Calculated properties

We ran r²SCAN ΔSCF on r²SCAN+rVV10 geometries on a surface Ta atom (bonded to 3 N, and to 2 O of the adsorbate; 0.2 Å above the adsorbate-free surface's top heavy atom) beside reacted O3 (split into 3 × O (on Ta)) on bare, distorted (100) surface of cubic TaN (coverage 0.65 per nm²) (remark: its lab check passed, but had no case like this; the thin slab distorts; the surface is metastable, as it has a lower form; the slab is probably too thin, so it may be 0.4 eV off; its calibration, in a metal, may not carry over; other products may be lower) and found that its binding energy Eb of the tantalum 4f7/2 level with respect to the Fermi energy after calibration to one experimental line is 24.61 eV.